Calculated properties

rhombohedral Ag7FeF12 [R-3, #148]
functional: r2SCAN+U
Fermi-level density of states: 0.26 per eV per atom

rhombohedral Y8GaGe3Se4 [R-3m, #166]
functional: r2SCAN+rVV10
Bader volume averaged over Y sites: 16.2 Å3
Bader volume averaged over Ga sites: 33.4 Å3
Bader volume averaged over Ge sites: 34.2 Å3
Bader volume averaged over Se sites: 32.6 Å3

Ba2O(SO4) [C2/m]
functional: r2SCAN with spin–orbit coupling
energy separation of the spin-split valence bands: 0.00 meV
linear-in-k valence-band spin-splitting parameter: 0.00 eV Å
conduction-band spin splitting: 0.00 meV
linear spin-splitting coefficient of the conduction band: 0.00 eV Å

tetragonal TlNi2Se2 [I4/mmm, #139]
functional: r²SCAN
DOS(EF) (with SOC): 0.54 per eV per atom

monoclinic Ca2AlOsO6 [P2_1/c, #14]
functional: HSE06
theoretical energy band gap: 2.1 eV

orthorhombic RbSrMoF6 [Imma, #74]
functional: r2SCAN+U
ΔHf: -3.3 eV per atom

tetragonal FeNi5Cu2 [I4/mmm, #139]
functional: HSE06
theoretical energy band gap: 0.0 eV

BaPd3In2 [Cmcm]
functional: r²SCAN
5p orbital population per Ba atom (occupied states): 6.0
centroid of the occupied Ba 5p PDOS (EF = 0): -13.81 eV
4d orbital population per Pd atom (occupied states): 9.5
centroid of the occupied Pd 4d PDOS (EF = 0): -2.70 eV
5s orbital population per In atom (occupied states): 1.2
centroid of the occupied In 5s PDOS (EF = 0): -6.01 eV